First-principles data

* tetragonal MoSi2 in No. 139, cleavage along a (001) plane decorated with B interstitials, C11b structure, 2.44 B per nm² or 1 per 4 primitive cells of the plane, charge-neutral cell, cleaved between atomic planes 1.33 Å apart, Si-terminated on both sides: PBEsol on rescaled r2SCAN geometries (remark: not checked against measurements) relaxed ΔW_sep per B atom (bulk-to-surface E_seg, negative if embrittling) -2.36 eV, relative change in relaxed cleavage energy compared with the pristine crystal -17.6 %, ideal work of separation to form two relaxed surfaces 4.35 J m⁻²